Calculated properties

Task: estimate the HSE06 on r2SCAN geometries result for an O atom (neighbours Ga at 1.87 Å (which has 4 O), Zn at 1.94 Å (4 O), In at 2.13 Å (5 O); 2.86 Å from the defect) at an O vacancy (charge +2; the missing O was bonded to 1 In and 2 Zn; nearest metals Zn at 1.9 Å, Zn at 2.2 Å, Zn at 2.6 Å, In at 3.0 Å and In at 3.4 Å) in amorphous indium gallium zinc oxide with an atomic ratio of In:Ga:Zn = 1:1:4 (remark: such values missed their lab check; a learned potential made the glass).
Answer: ¹⁷O quadrupole coupling C_Q (eQV_zz/h) 4.20 MHz and asymmetry parameter η of the electric field gradient tensor 0.20

Q: What does r2SCAN with semicore states give for a Ga atom (bonded to 4 O at 1.83 to 1.86 Å) (the 2nd highest in coupling of 3 such) in amorphous Ga-Zn mixed oxide with a molar Ga-to-Zn ratio of 1:2 (non-defective cell, melt-quench realization 4) (remark: such values missed their lab check; a learned potential made the glass)?
A: The ⁷¹Ga QCC (C_Q) is 18.1 MHz.

Task: estimate the rev-vdW-DF2 result for SiH₃SiH₂ on the Co/Si-terminated (100) surface of CoSi at an initial CH₂CHCH₂ coverage of 3.4 nm⁻² (in-plane cell area 1.17 nm²) (remark: the layer rearranges into a higher form than its reference, and a lower one may exist).
Answer: shortest Si-Co distance (adsorbate Si, surface Co) 2.25 Å, d_min(Si_ads-Si_surf) 2.56 Å, shortest H-Co distance (adsorbate H, surface Co) 1.51 Å, r_max(Si–H), adsorbate-internal bonds 1.76 Å and d(Si–Si) in the adsorbate 2.49 Å

Q: What does harmonic transition-state theory on RPBE//rev-vdW-DF2 give for the reaction MoH2(EtCp)2* → MoH2(EtCp)* + (EtCp)* on Mo(110) precovered with 9.1 CO per nm² (in-plane cell area 1.75 nm²) (remark: an adsorbate's ring lies on the surface, and has nearly left its metal; an adsorbed state may be short-lived; the barrier may be far too high, as the path may not begin at the reactant's lowest pose; the barrier may be far too high, as the top wasn't joined to the reactant; no saddle, as the path falls straight to the products; may be too fast, as any rise to the separated fragments isn't counted; the reactant is unbound in this method, so this means little)?
A: The log10(k1/s⁻¹), forward step, T = 200 °C is 2.2, the log10(k1/s⁻¹), forward step, T = 300 °C is 4.0 and the log10(k1/s⁻¹), forward step, T = 400 °C is 5.2.

Q: What does LC-ωPBE-D3(BJ)/SMD//B3LYP-D4 give for the cleavage of the Sc–O bond by HF in water for the ScF₂(H₂O)-OSc(OH)₂(H₂O) cluster model of Sc₂O₃ (extra explicit waters: 3, etchant: 1 M, path: new group binds to the metal first) (remark: this method missed its lab check; the change with temperature is unreliable; the metal has fewer neighbors than in many solids, so may react far more easily than its film; the metal may hold too few waters; ωB97M-V's barriers on metals are below measured ones; forms with a further bridge, which can be much lower, were left out)?
A: The log10 of the pseudo-first-order Eyring rate constant per bond in s⁻¹ at 80 °C and 1 mol/L etchant is 6.4.

Q: What does r2SCAN+rVV10 give for the added Ni atom (originally bonded to 3 Ni) carrying 2 HCOO on Ni(111) slab with an adatom (surface area of 1.30 nm² per cell) (remark: a state may be metastable)?
A: The q_Bader(Ni) is 0.62 e, the overall QTAIM (Bader) charge of the ligands is -1.35 e, the Δz(Ni), outward positive is 0.01 Å, the minimum Ni-surface bond length is 2.27 Å and the no. of Ni-surface bonds left is 3.

Task: estimate the PBE0-D3(BJ)//ωB97X-D3(BJ) result for the reactant complex of the gas-phase protolysis PtF6 + (CH3)2NNH2 → Pt(CH3N(CH3)NH)F5 + HF (triplet) (remark: not checked against measurements; strong spin-orbit coupling is left out).
Answer: relative enthalpy at 298 K (vs. separated reactants) -342.4 kJ/mol

Task: estimate the PBEsol result for the band of the bend of OH bonded to Si (the lower in wavenumber of 2 such; one mode per cell) at the reacting site after the step O-H* + SiMe3(NC4H8) → O-SiMe2(NC4H8)* + CH4 on α-cristobalite SiO₂(101) surface with 4.9 single silanol groups per nm² (in-plane cell area of 1.6 nm²) (remark: such values missed their lab check in r2SCAN+rVV10; the product may have lower forms).
Answer: vibrational frequency in the harmonic approximation 1071 1/cm

Q: What does RPBE//rev-vdW-DF2 give for the reaction SiHCl3* → SiCl3* + H* on Ni/Si-terminated NiSi(111) precovered with 1.9 Me-amd per nm² (1.54 nm² cell, Me-amd: N,N'-dimethylacetamidinate) (remark: the layer rearranges into a higher form than its reference, and a lower one may exist; the search may have missed a lower arrangement of the layer; the clean surface's cell may differ in width)?
A: The ΔETS relative to the clean surface (gas-phase reference for both) is -0.26 eV.

Task: estimate the r2SCAN+rVV10 result for the band of the umbrella of CH3 bonded to C (2 modes per cell) at the reacting site before the step ZnEt* → Zn* + Et* (earlier: ZnEt2 dissociates at its bond to Et) on bare Ru(0001) (1.0 nm² cell) (remark: such values missed their lab check in r2SCAN+rVV10).
Answer: intensity-weighted average harmonic wavenumber 1390 1/cm

Task: estimate the rev-vdW-DF2//r2SCAN+rVV10 result for the reaction Ga(tfac)* + F* + Htfac(g) → Ga(tfac)2* + HF(g) (tfac = trifluoroacetylacetonate) at a top Ga atom (originally bonded to 5 F) on GaF3(01-12) at its fivefold site (2.01 nm² cell) (remark: not checked against measurements; a state may be metastable).
Answer: ligand uptake energy (negative = exothermic) 0.60 eV

Q: What does DD-RSH-CAM give for an interstitial titanium atom in magnesium aluminium oxide spinel in Fd3̄m (remark: a lower state may be missing; a further charge may be stable; this method missed its lab check)?
A: The upper limit of the stable charge-state range is 4 e and the lowest stable charge state is -2 e.

Q: What does ωB97M-V/SMD//B3LYP-D4 give for H₃O⁺-assisted hydrolytic Si–C bond rupture in aqueous medium (Si(OH)₃-CH₂Si(OH)₃ cluster for SiC or SiCO) (1 M etchant, +3 explicit H2O, dissociative route) (remark: this method missed its lab check; the change with temperature is unreliable; probably too high, as the hydronium must stay beside the bond)?
A: The activation free energy at 80 °C (largest rise from the reactants or any earlier minimum) is 176.0 kJ/mol, the log10 of the pseudo-first-order Eyring rate constant per bond in s⁻¹ at 80 °C and 1 mol/L etchant is -13.2, the activation free energy at 160 °C (largest rise from the reactants or any earlier minimum) is 192.8 kJ/mol and the log10 of the pseudo-first-order Eyring rate constant per bond in s⁻¹ at 160 °C and 1 mol/L etchant is -10.3.

Q: What does PBEsol on r2SCAN+rVV10 geometries give for a shorted capacitor of tetragonal (P4mm) BaTiO3 (001) on SrO-ended SrRuO3(001) and under TiN(001) (17 cation planes thick, ending in TiO2, cubic perovskite SrRuO3 and rock-salt TiN strained to fit the film, abrupt single-domain model, polarized away from the top interface) (remark: the same calculation in HSE06 missed its lab check; the top electrode is strained by up to 6.1%; sensitive to the k-mesh; sensitive to spin; a band edge is near the Fermi level in r2SCAN+rVV10, so carriers may spill into the film; electrons in the film probably pin an interface's barrier)?
A: The conduction-band offset from the electrode Fermi level (P away from the interface) is 0.01 eV, the n-type SBH (polarization into the interface) is -0.02 eV, the p-type SBH (polarization away from the interface) is 1.82 eV and the hole barrier height for polarization directed toward the interface is 1.85 eV.

Q: What does r2SCAN give for the recoil ejection of F from the surface of (100) germanium substrate, originally bare with buckled dimers in a p(2×2) pattern, that has taken up 4.7 × 10¹⁴ HF/cm² (outward normal impulse on an outermost fluorine atom bound to 1 surface germanium atom, 1.28 nm² simulation cell at 0 K) (remark: Bader's method divides the host's own bonds unreliably)?
A: The mean partial charge from Bader analysis on the germanium attached to it before momentum transfer is 1.25 e.

Q: What does HSE06 ΔSCF on r2SCAN geometries give for a Ga atom (with a share of the trapped electrons; neighbours O at 1.88, 1.92 and 1.97 Å; nearest metal In at 2.64 Å; 1.49 Å from the defect) at an O vacancy (charge 0; the missing O was bonded to 1 In and 2 Ga; nearest metals In at 1.4 Å, Ga at 1.5 Å, Ga at 2.5 Å, In at 3.4 Å and Ga at 3.6 Å) in amorphous In-Ga mixed oxide with a molar In-to-Ga ratio of 1:5 (remark: not checked against measurements; a learned potential made the glass)?
A: The Ga 2p chemical shift in binding energy, referenced to the average of all Ga sites in the defect-free film is 0.03 eV.

Task: estimate the r2SCAN result for diffusion of the Mo self-interstitial along the coincidence interface of tetragonal MoSi2(110) with Ru(0001) (7:19 coincidence cell, rotation angle 4.2°, Ru strained by 1.6% and 1.3%) (remark: this method missed its lab check; an idealized interface; metastable, as the host can rebuild around the defect; the defect's lowest form includes an antisite, and might come apart).
Answer: E_segr vs the same defect in bulk MoSi₂ (<0 = bound) -3.67 eV

Q: What does ωB97M-V/SMD//B3LYP-D4 with 12 explicit outer waters give for aqueous [Cu(NO3)3(H2O)3]⁻ (octahedral, doublet, ligand bound by 3 O; ligand, in any protonation state: nitrate)?
A: The total IAO charge of the explicit outer hydration shell is -0.02 e.

Q: What does r2SCAN+rVV10 give for an individual Co adatom on Al(111) at +3% (tensile) in-plane biaxial strain (remark: the adatom is metastable, as it's lower once it enters or rearranges the surface; it's partly embedded in the top layer)?
A: The d_min(adatom–Al) at the lowest-energy adsorption site is 2.22 Å, the vertical distance above the outermost atom of the clean surface, at the minimum-energy site is 0.67 Å and the absolute Hirshfeld spin moment of the adatom at its most stable site is 0.73 μB.

Q: What does r2SCAN + one-dimensional multiphonon theory with HSE06 coupling give for Ge on Al's site in zinc-blende AlAs in F-43m (net spin 0 μB at charge +1 and 1 μB at charge 0) (remark: from an extrapolated curve; other routes probably dominate; such values missed their lab check badly, and real capture can be far faster)?
A: The direct non-radiative multiphonon capture cross-section for electrons at 300 K, defect initially in charge state +1 is 6e-19 cm².

Q: What does HSE06 + one-dimensional multiphonon theory give for a complex of a missing carbon atom and substitutional germanium on the silicon site in 4H-carborundum in P6₃mc (on a hexagonal Si lattice site and a quasi-cubic C lattice site, total spin moment 0 μB in the +2 charge state and 1 μB in the +1 charge state) (remark: the carrier changes its orbital on the way; from an extrapolated curve; other routes probably dominate; such values missed their lab check badly, and real capture can be far faster)?
A: The direct non-radiative multiphonon capture cross-section for electrons at 300 K, defect initially in charge state +2 is 1.4e-19 cm², the direct non-radiative multiphonon capture cross-section for electrons at 150 K, defect initially in charge state +2 is 8.4e-20 cm², the direct non-radiative multiphonon capture cross-section for electrons at 450 K, defect initially in charge state +2 is 3.2e-19 cm², the direct multiphonon electron capture coefficient at 300 K for the defect in charge state +2 is 2.7e-12 cm³/s and the Ea of the electron capture cross section around 300 K, defect initially in charge state +2 is 0.04 eV.

Q: What does ωB97M-V//r2SCAN+rVV10 give for a neutral As atom on Sb's site in bare InSb(110) (A = 1.80 nm² per surface cell) (remark: r2SCAN+rVV10 missed its lab check)?
A: The segregation energy from the sixth atomic layer to the top atomic layer, negative if favourable is 0.06 eV, the energy change on moving the atom from the sixth layer to the second layer is -0.05 eV, the segregation energy from the 6th to the 3rd atomic layer, negative if favorable is 0.04 eV and the energy change on moving the atom from the sixth to the fourth layer is 0.00 eV.

Task: estimate the r2SCAN result for aluminum diffusion via vacancies in cubic trimolybdenum silicide in Pm3̄n (substitutional on the Mo site, paired with V_Mo) (remark: not checked against measurements; an upper bound; activation energies built on it missed their lab check).
Answer: activation energy for migration in three dimensions 2.46 eV and highest transition-state energy among the impurity hops, referenced to the ground-state impurity–vacancy complex 1.51 eV

Task: estimate the ωB97M-V/C-PCM//B3LYP-D4 result for aqueous Si-O scission with HF₂⁻ as the etching species (Si(OH)₂F-OSi(OH)₃ cluster for SiO₂) (microsolvated by 2 extra waters, 1 mol/L etchant, associative route) (remark: this method missed its lab check; the change with temperature is unreliable).
Answer: log10 of the pseudo-first-order Eyring rate constant per bond in s⁻¹ at 80 °C and 1 mol/L etchant 6.8